Computed values

| formula | case | functional | remark | spin-up minus spin-down s-electron count in the atomic PAW sphere [electrons] | p-orbital spin population in the atom's PAW sphere [electrons] | d-orbital spin population in the atom's PAW sphere [electrons] |
|---|---|---|---|---|---|---|
| amorphous InGaZnO4 cooled from the melt at 270 K/ps | In atom (neighbours O at 2.04, 2.13 and 2.26 Å; nearest metal Ga at 3.26 Å; 3.55 Å from the defect) with the most spin in its sphere at an O vacancy holding one H (charge 0; as H on metal; the missing O was bonded to 2 In, 1 Ga and 1 Zn; nearest metals Ga at 1.8 Å, Zn at 1.8 Å, In at 2.3 Å, In at 3.5 Å and In at 3.6 Å) | HSE06 on r²SCAN geometries | a learned potential made the glass; this form is never the stable one in HSE06 | 0.172 | 0.086 | 0.007 |